* CaZn2P2 in P-3m1: r2SCAN's harmonic phonons zero-point shift of the gap at a fixed lattice, with r2SCAN's phonons -56 meV, shift of the gap at 300 K at a fixed lattice, with r2SCAN's phonons -91 meV